DFT results

When Hg_In (site 1 of 3) in GaIn3Sc2N6 in P3m1 (1 in 9) is calculated with r2SCAN, the lattice constant a is 3.234 Å, the lattice constant c is 15.68 Å, the mean distance from the doped site to its 6 nearest neighbours is 2.427 Å and the change in volume per atom is 0.878 %.